Compound; System; Functional; Remark; Shortest Hf_ads–Ru_surf bond distance [angstrom]
Hf(OMe)4 adsorbed on Ru(0001), with a quarter layer of O in hcp hollows (2×2); coverage 0.99 per nm², intact; rev-vdW-DF2; -; 2.80
Hf(NMe2)4 adsorbed on bare RuO2(110); undissociated, 0.85 molecules/nm²; vdW-DF2; "partly dissociated, with a bond stretched by over 18%; at best metastable, as a reacted form is lower in r2SCAN+rVV10"; 2.79